Compound; System; Method; Remark; ¹⁷O QCC (C_Q) [MHz]; η_Q
low-density a-InGaZnO4 model with ρ = 5.24 g·cm⁻³; "O atom (neighbours Ga at 1.90 Å (which has 4 O), Ga at 1.90 Å (5 O), Zn at 2.03 Å (5 O), Zn at 2.23 Å (4 O); 3.82 Å from the defect) at an O vacancy holding two H (charge 0; as two H on metals; the missing O was bonded to 2 In and 2 Zn; nearest metals In at 1.9 Å, In at 2.2 Å, Zn at 2.3 Å, Zn at 2.3 Å and Ga at 3.4 Å)"; r2SCAN meta-GGA; "such values missed their lab check; a learned potential made the glass"; 3.74; 0.64